Calculated properties

Ca2NiCu3Sn4 (space group P-4m2); r2SCAN; colour CIELAB (L*) 75; colour CIELAB (a*) 12; colour CIELAB (b*) 1; colour CIELAB (C*) 12
ordered BaGa3.5Al0.5 (space group P-4m2); r2SCAN; colour CIELAB (L*) 81; colour CIELAB (a*) 1; colour CIELAB (b*) -5; colour CIELAB (C*) 5
ZrPd4Au3 (space group I4/mmm); r2SCAN; colour CIELAB (L*) 83; colour CIELAB (a*) -2; colour CIELAB (b*) 2; colour CIELAB (C*) 3
Pd5Te7 (space group C2/m); r2SCAN; colour CIELAB (L*) 86; colour CIELAB (a*) 0.00; colour CIELAB (b*) 4; colour CIELAB (C*) 4
Ba4Ag3Ga (space group Pmm2); r2SCAN; colour CIELAB (L*) 76; colour CIELAB (a*) 2; colour CIELAB (b*) 13; colour CIELAB (C*) 13
La2Rh4Zn3 (space group Cmce); r2SCAN; colour CIELAB (L*) 79; colour CIELAB (a*) -1; colour CIELAB (b*) 2; colour CIELAB (C*) 2
Ti2RuIn (space group P4/mmm); r2SCAN; colour CIELAB (L*) 80; colour CIELAB (a*) 2; colour CIELAB (b*) 5; colour CIELAB (C*) 5
TiRhPdAu (space group Pmmm); r2SCAN; colour CIELAB (L*) 86; colour CIELAB (a*) -3; colour CIELAB (b*) 3; colour CIELAB (C*) 4
La8CoNiRh2 (space group Cmmm); r2SCAN; colour CIELAB (L*) 77; colour CIELAB (a*) 4; colour CIELAB (b*) 7; colour CIELAB (C*) 8
Nb12Al3Sn (space group Pmmm); r2SCAN; colour CIELAB (L*) 81; colour CIELAB (a*) 1; colour CIELAB (b*) 3; colour CIELAB (C*) 3
La2Ru2Sn2N (space group C2/m); r2SCAN; colour CIELAB (L*) 74; colour CIELAB (a*) -1; colour CIELAB (b*) -1; colour CIELAB (C*) 1
TaVB4 (space group P6/mmm); r2SCAN; colour CIELAB (L*) 83; colour CIELAB (a*) 4; colour CIELAB (b*) 13; colour CIELAB (C*) 13
Sc3RuPd2 (space group P4/mmm); r2SCAN; colour CIELAB (L*) 72; colour CIELAB (a*) 6; colour CIELAB (b*) 7; colour CIELAB (C*) 9
MgZnSi (space group Pnma); r2SCAN; colour CIELAB (L*) 81; colour CIELAB (a*) 0.00; colour CIELAB (b*) -7; colour CIELAB (C*) 7
Y2HfPt2 (space group P4/mbm); r2SCAN; colour CIELAB (L*) 79; colour CIELAB (a*) -2; colour CIELAB (b*) 5; colour CIELAB (C*) 6
FeRh2Pd (space group R-3m); r2SCAN; colour CIELAB (L*) 87; colour CIELAB (a*) 2; colour CIELAB (b*) 2; colour CIELAB (C*) 2